According to PBEsol, the (001) Pd₂Au₂Al surface (I4/mmm) (9.0 Å thick film) has an E_surf of 1.19 J/m^2.
At the SevenNet-l3i5 (machine-learned potential) level, the (001) Pb₂O₃ surface (Pnma) (5.9 Å thick film) shows an E_surf of 0.35 J/m^2.